The (001) facet of CuSeO₃ (cupric selenite) [P1̄, No. 2] (terminated by a half layer of Cu, with SeO beneath) was studied in DFT (r2SCAN), where its average surface stress (f_xx + f_yy)/2 (positive in tension) equals 0.0 N/m.
Diffusion of interstitial magnesium in polar orthorhombic hafnium dioxide [Pca2₁, No. 29] (+2 charge state) was studied in DFT (r2SCAN), where its migration energy barrier along the [0 0 1] direction equals 2.31 eV, its upper limit of the migration energy within the (0 1 0) plane equals 2.90 eV and its 3D migration energy E_m (upper bound) equals 3.49 eV.